DFT results

compound  symmetry  case  method  result
Au2InSn  P-6m2, No. 187  3 + 3 superlattice  r²SCAN  crystal density 11.53 g cm⁻³; avg. NN distance rNN 2.838 Å; cell length a 4.287 Å; mean bond length at the Sn site for 6-fold coordination 2.859 Å; mean bond length at the In site for 6-fold coordination 2.848 Å
LaYScGaC  Pmmm, No. 47  1 + 1 superlattice  PBEsol  crystal density 5.292 g cm⁻³; avg. NN distance rNN 2.556 Å; cell length a 4.482 Å; cell length b 4.887 Å; lattice parameter c 5.078 Å; mean bond length at the Y site for 2-fold coordination 2.444 Å
TaMoCu3Ni3  P-6m2  1 + 1 superlattice  r²SCAN  crystal density 10.80 g cm⁻³; avg. NN distance rNN 2.541 Å; cell length a 5.250 Å; lattice parameter c 4.147 Å; mean bond length at the Mo site for 12-fold coordination 2.610 Å; mean bond length at the Ta site for 12-fold coordination 2.617 Å
Mn2CoRhZn4  P4/mmm, No. 123  1 + 1 superlattice  PBEsol  crystal density 8.647 g cm⁻³; avg. NN distance rNN 2.601 Å; cell length a 3.708 Å; lattice parameter c 7.446 Å; mean bond length at the Co site for 12-fold coordination 2.604 Å; mean bond length at the Rh site for 12-fold coordination 2.648 Å
HfTiTe4  C2/m  -  r2SCAN+D3(BJ)  crystal density 7.062 g cm⁻³; avg. NN distance rNN 2.803 Å; cell length a 14.89 Å; cell length b 3.874 Å; lattice parameter c 6.721 Å; cell angle beta (conventional cell) 116.7 degrees
Ti2Fe4AlGa  P4/mmm  1 + 1 superlattice  PBEsol  crystal density 7.219 g cm⁻³; avg. NN distance rNN 2.493 Å; cell length a 4.103 Å; lattice parameter c 5.681 Å; mean bond length at the Al site for 8-fold coordination 2.491 Å; mean bond length at the Ga site for 8-fold coordination 2.491 Å
HfZrNi2Au2Si4  P-4m2, No. 115  1 + 1 superlattice  r²SCAN  crystal density 9.778 g cm⁻³; avg. NN distance rNN 2.449 Å; cell length a 3.831 Å; lattice parameter c 10.34 Å; mean bond length at the Zr site for 16-fold coordination 3.086 Å; mean bond length at the Hf site for 16-fold coordination 3.067 Å
Cu3FeSe2S2  P-42m, No. 111  2 + 2 superlattice  PBEsol  crystal density 5.094 g cm⁻³; avg. NN distance rNN 2.283 Å; cell length a 5.336 Å; lattice parameter c 10.73 Å; mean bond length at the Se site for 4-fold coordination 2.357 Å; mean bond length at the S site for 4-fold coordination 2.250 Å
GdLuTi4Ir4  P4/mmm, No. 123  1 + 1 superlattice  PBEsol  crystal density 11.49 g cm⁻³; avg. NN distance rNN 2.652 Å; cell length a 4.184 Å; lattice parameter c 10.66 Å; mean bond length at the Lu site for 16-fold coordination 3.293 Å; mean bond length at the Gd site for 16-fold coordination 3.317 Å
Fe3Ni  C2/m, No. 12  -  PBEsol  crystal density 8.657 g cm⁻³; avg. NN distance rNN 2.421 Å; cell length a 8.262 Å; cell length b 2.421 Å; lattice parameter c 4.381 Å; cell angle beta (conventional cell) 98.00 degrees
Cs5KSbAs  P-6m2, No. 187  1 + 1 superlattice  r²SCAN  crystal density 3.673 g cm⁻³; avg. NN distance rNN 3.739 Å; cell length a 6.359 Å; lattice parameter c 11.62 Å; mean bond length at the As site for 11-fold coordination 3.950 Å; mean bond length at the Sb site for 11-fold coordination 3.991 Å
Ti2SiGe  P2_1/c, No. 14  2 + 2 superlattice  r²SCAN  crystal density 5.314 g cm⁻³; avg. NN distance rNN 2.503 Å; cell length a 7.370 Å; cell length b 5.052 Å; lattice parameter c 6.595 Å; cell angle beta (conventional cell) 90.04 degrees
AlGaTeSSe  Pc  2 + 2 superlattice  HSE06  crystal density 3.854 g cm⁻³; avg. NN distance rNN 2.378 Å; cell length a 8.112 Å; cell length b 9.860 Å; lattice parameter c 7.257 Å; cell angle beta (conventional cell) 95.26 degrees
Mo3W3Ge2  R-3, No. 148  2 + 2 superlattice  r²SCAN  crystal density 13.45 g cm⁻³; avg. NN distance rNN 2.541 Å; cell length a 7.004 Å; lattice parameter c 17.17 Å; mean bond length at the Mo site for 14-fold coordination 2.880 Å; mean bond length at the W site for 14-fold coordination 2.878 Å
YHf2C3  P-3m1, No. 164  -  r²SCAN  crystal density 9.820 g cm⁻³; avg. NN distance rNN 2.345 Å; cell length a 3.360 Å; lattice parameter c 8.335 Å; mean bond length at the C site for 6-fold coordination 2.389 Å
Nb3Co  Pm-3n, No. 223  -  r²SCAN  crystal density 8.678 g cm⁻³; avg. NN distance rNN 2.602 Å; cell length a 5.056 Å; mean bond length at the Co site for 12-fold coordination 2.826 Å